DFT results

We ran r²SCAN on the silicon-containing Σ = 3 (111)[1-10] symmetrical tilt (coherent twin) boundary in face-centred cubic Al (substituting for Al, 2.89 solute atoms per nm²) (remark: the solute's site lies off the boundary plane) and found that its minimum Si-Al distance is 2.80 Å and its grain boundary expansion relative to the clean boundary, measured along the boundary normal is -0.05 Å.